Computed values

compound  symmetry  case  theory  result
Ag1 Ni2 Si1  P4/mmm  (110) slab, t_film = 3.9 Å  DFT-PBEsol  specific surface energy 1.6 J m-2
Se2 Te4 Zr3  P-3m1  bismuth substitutional on selenium, site fraction 1/8  r2SCAN+D3(BJ)  D(E) averaged from about 0.4 eV below to about 0.4 eV above E_F 0.263 states/eV per atom
CdZn5S2Se4  P1  Fe substituting for Zn (site 5 of 5), 1 in 10  MS-PBEl  theoretical largest E_g near the Fermi energy 0.877 eV; theoretical HOMO-LUMO gap 0.877 eV
Ag2 Ge4 La3 Rh2  Immm  palladium substitutional on silver, site fraction 1/6  DFT-r2SCAN  cell parameter a 4.207 Å; unit-cell parameter b 4.357 Å; c lattice constant 25.72 Å; average distance from the dopant site to its 3 nearest neighbors 2.509 Å; change in average atomic volume -0.598 %
In1 La4 Te3  I4/mmm  -  DFT-PBEsol  lowest optical-branch frequency at the BZ center (negative for an imaginary mode) 52.24 cm⁻¹
Co3 Ga4 Mn1  P4/mmm  (110) slab, t_film = 5.9 Å  DFT-PBEsol  theoretical band gap 0.0 eV
B2 C1 Ni2 Y1  I4/mmm  (100) slab, t_film = 7.0 Å  DFT-r2SCAN  vacuum work function 4.1 eV
Hf1 O6 Sr2 Ti1  C2/m  vanadium substitutional on titanium, site fraction 1/4  DFT-r2SCAN  total spin magnetic moment of the cell 1 μ_B; maximum atom-resolved spin moment 0.827 μ_B